PET-MAD-S 1.6 (machine-learned potential) gives wurtzite SiC an elastic constant C44 of 144.4 GPa, a Poisson's ratio (Hill average) of 0.174, a longitudinal speed of sound in a polycrystal of 11.64 km/s, a transverse speed of sound in a polycrystal of 7.311 km/s and an elastic Debye temperature of 1099 K. In experiments on SiC (3C, F-43m), the Debye temperature is 1200 K. In experiments on SiC (phase not stated), the Poisson's ratio is 0.14 (ceramic grade SiC-3), the longitudinal speed of sound is 11.73 km/s (ultrasonic) and the transverse speed of sound is 7.27 km/s. r2SCAN predicts that a Cr_Nb center in monoclinic As2 Nb1 (C2/m) (6.25% Cr substitution) has a computed gap between filled and empty levels of 0.000 eV. r2SCAN gives a Fe_Mg center in cubic Ca3 Mg1 N1 (Pm3̄m) (1 in every 8 substituted) (remark: doubtful: the cells may be in different spin or electronic states, so their differences needn't come from the stated change) a density of states within about 0.4 eV of the Fermi level of 0.488 states/eV per atom. optPBE-vdW predicts that Sn substituting for As in In2Ga2N3As (P3m1) (1 in 4) (remark: doubtful) has a density of states within about 0.4 eV of the Fermi level of 0.116 states/eV per atom. r2SCAN+D3(BJ)-ATM predicts that a freestanding sheet of orthorhombic S3 Se1 Sn1 Zr1 (Pmn2₁) (2 layers thick) (remark: doubtful) has an ionization potential of 6.64 eV. mBEEF gives a Hf_V center (next to 8 V) in tetragonal Rh1 V8 (I4/mmm) (1 in every 24 substituted) a density of states within about 0.4 eV of the Fermi level of 1.121 states/eV per atom. r2SCAN+D3(BJ) gives Au substituting for Nb in 2H-NbS2 (P63/mmc) (1 in 8) (remark: doubtful: the cells may differ in a second way, such as a distortion that only some of them made, so their differences needn't come from the stated change) a density of states within about 0.4 eV of the Fermi level of 0.431 states/eV per atom. MS2 predicts that a sheet of Mg2SeI2 has an electron affinity of 3.33 eV. PET-MAD-S 1.6 (machine-learned potential) gives Zn substituting for Si in RuPdGeSi (Pmn21) (1 in 8) a substitution energy of 0.91 eV. GW (G₀W₀@r2SCAN) predicts that NaICl2 (R-3m) has a computed widest gap near the Fermi level of 4.159 eV and a computed gap between filled and empty levels of 4.159 eV. BEEF-vdW predicts that orthorhombic Cu4 Ga1 Ge1 (Imma) has a density of states within about 0.4 eV of the Fermi level of 0.247 states/eV per atom. PBEsol predicts that the (010) surface of Y2Rh2Zn (C2/c) (5.3 Å film) has a density of states within about 0.2 eV of the Fermi level of 0.636 states/eV per atom. HSE06 predicts that monoclinic Ge1 Pd1 Y2 (110) (P2₁/m) (thickness t = 10.0 Å) (remark: doubtful: it includes the strain energy of another functional's geometry) has a surface energy of 1.59 J/m2. HSE06 gives orthorhombic Cu1 Te1 Y2 (Cmcm) a density of states within about 0.2 eV of the Fermi level of 0.418 states/eV per atom. PET-OMat-S (machine-learned potential) gives tetragonal Rh8 Ti1 (I4/mmm) a formation energy of -0.26 eV/atom. PET-MAD-S 1.6 (machine-learned potential) predicts that Zn substituting for Al in MgCu6Al (P-6m2) (1 in 6) has a substitution energy of 0.62 eV. PBEsol predicts that a Ta_Hf center (site 2 of 2) in hexagonal C2 Ge1 Hf4 Zn1 (P6̄m2) (1 in every 16 substituted) has a density of states within about 0.4 eV of the Fermi level of 0.401 states/eV per atom. r2SCAN predicts that monoclinic Cd3 Hg9 S10 Se2 (Pm) has a volume of 26.6 Å³/atom. r2SCAN predicts that a neutral V_Co center in tetragonal Al5 Co1 Hf1 (P4/mmm) (28 atoms per supercell, pure elements as reference) has a formation energy of 2.22 eV. HSE06 gives InGa3N2Sb2 (Cm) a computed band gap of 0.00 eV. r2SCAN gives Ge substituting for Si in Y4SiAsS2 (P2/m) (1 in 4) (remark: doubtful) a density of states within about 0.4 eV of the Fermi level of 0.214 states/eV per atom. PBEsol predicts that orthorhombic Ge6 Mo1 Nb2 (001) (C222) (thickness t = 6.7 Å) has a surface energy of 1.92 J/m2. mBEEF gives orthorhombic Mg1 Ni1 Sc1 (001) (Cmcm) (thickness t = 5.7 Å) a work function of 3.65 eV. r2SCAN+SOC predicts that a Se_As center (next to 1 Al and 3 Ga) in trigonal Al4 As3 Ga2 N3 (P3m1) (1 in every 9 substituted) has a density of states within about 0.4 eV of the Fermi level of 0.102 states/eV per atom. HSE06 predicts that Ge substituting for As in a sheet of MnAsS4 (1 in 6) has a work function of 5.74 eV. HSE12 predicts that an I_S center (site 2 of 3) in enargite-type Cu₃PS₄ (3.12% I substitution) has a computed widest gap near the Fermi level of 1.357 eV, a computed gap between filled and empty levels of 1.357 eV, a net spin moment of the cell of 1 μB and a largest spin moment on one atom of 0.235 μB. MACE-MPA-0 (machine-learned potential) predicts that a Ni_Cu center in cubic Cu1 La1 Pd1 Y1 (F4̄3m) (1 in every 8 substituted) has a substitution energy of -0.19 eV. DSH predicts that N substituting for O (5-fold site) in Ba3NiGe2O8 (P-3m1) (1 in 16) (remark: doubtful) has a computed widest gap near the Fermi level of 2.735 eV. HSE06+D3(BJ) predicts that Hg3In2GaTe3I3 (P31m) has a hole mass (harmonic mean over directions) of 0.305 m_e, a shear modulus (Hill average) of 13.52 GPa, a Young's modulus (Hill average) of 34.44 GPa, a highest zone-centre vibration of the computed cell of 242.7 cm⁻¹, an energy of mixing from HgGaTeI and HgInTeI in the P3m1 structure of 0.586 meV/atom and a Poisson's ratio (Hill average) of 0.274. LDA predicts that rhombohedral C1 Ga1 Ti6 (R3̄) has a density of states within about 0.4 eV of the Fermi level of 1.076 states/eV per atom. HISS gives a neutral Nbᵢ center in trigonal Al1 C1 N1 Nb1 (P3m1) (supercell size: 36 atoms) a density of states within about 0.4 eV of the Fermi level of 0.174 states/eV per atom. r2SCAN+SOC gives tetragonal Mo4 Rh1 V5 (101) (P4/mmm) (thickness t = 5.9 Å) a density of states within about 0.2 eV of the Fermi level of 0.903 states/eV per atom.